First-principles data

crystal; space group; case; method; remark; formation energy E_f [eV]
HfSiTe; P4/nmm; neutral Hf vacancy, 24-atom cell, from the pure elements; PET-OMAD-S (machine-learned potential); doubtful: it includes the strain energy of another functional's geometry; 4.29